r2SCAN+D4 run on Cl4 N1 V1 (space group P-1) finished: formation energy = -0.92 eV atom⁻¹
r2SCAN+rVV10 with independent particles and HSE06's gap, at 1550 nm run on Bi1 Ca1 Na1 Se3 (space group Cm), gap: HSE06, wavelength: 1550, thickness: 500 finished: n at 1550 nm (for ħω < direct Eg) = 3.04, birefringence at 1550 nm (if below the direct band gap) = 0.481
r2SCAN meta-GGA run on O12 W1 Y6 (space group R-3) finished: density = 5.89 g/cm3, formation energy with respect to competing phases = -17 meV per atom, E_coh per atom = 7.14 eV atom⁻¹ [expt.: O12 W1 Y6 (Fm-3m): density = 6000 kg/m³]
HSE06+D3 run on K5 P3 S8 (space group P1) finished: cell volume per atom = 25.3 Å3/atom